{"formula": "rhombohedral LaHI2", "sg": "R3m", "xc": "r²SCAN+rVV10", "exfoliation energy per unit area [meV Å⁻²]": 13.6, "per-atom exfoliation energy [meV atom⁻¹]": 52, "ionization potential of the 2D sheet [eV]": 6.78}